Simulation summary

Calculations on alpha-PdBi2 (110) (8.2 Å film) with DFT-r2SCAN yield an average DOS within approximately ±0.2 eV of the Fermi level of 0.440 states/eV per atom.